DFT results

Q: What does hybrid DFT (HSE06) give for Fe on Si's site in diamond cubic Si (space group Fd-3m)?
A: The d$_{min}$(Fe–Si), q = +1 is 2.40 Å and the displacement of Fe from the lattice site in charge state +1 is 0.02 Å.